Computed values

- monolayer MoSe2 on monolayer WSe2 in the antiparallel AbA BaB configuration, stacking sequence read from the bottom, uppercase = anion, commensurately strained, vertical applied field E = D/ε_0, up is positive, frozen geometry: r2SCAN+rVV10 (remark: not checked against measurements) computed band gap at 2 V/nm 1.424 eV
- a 3-layer stack of MoSe2 in AbA BcB CaC stacking, sites lettered from the bottom, anions in capitals, in an applied vertical field D/ε0, positive upward, atoms held fixed: rev-vdW-DF2 (remark: not checked against measurements) computed band gap at 2 V/nm 0.881 eV
- a bilayer of α-In2Se3 (fourfold side up) on α-In2Se3 (fourfold side down) in AbBcA BaCcB stacking, sites lettered from the bottom, anions in capitals, in an applied vertical field D/ε0, positive upward, atoms held fixed: rev-vdW-DF2 (remark: not checked against measurements) computed band gap at 2 V/nm 0.444 eV